Calculated properties

formula	system	functional	remark	ΔE_min of the bound states found relative to the separated reactants [eV]	ΔE_rxn from the most strongly bound state found to the separated products [eV]
(010)-oriented YF3 surface	ligand transfer F* + TiCl4 → Cl* + TiFCl3, which hands Cl to a top Y atom (originally bonded to 8 F), 1.66 nm² surface cell	RPBE//r2SCAN+rVV10	not checked against measurements	0.25	-0.19
amorphous GaF3	ligand transfer F* + SiCl2(CH3)2 → Cl* + SiFCl(CH3)2, which hands Cl to a top Ga atom (originally bonded to 5 F), 1.39 nm² cell	ωB97M-V//r2SCAN+rVV10	not checked against measurements; one site of one small amorphous model	-1.46	0.61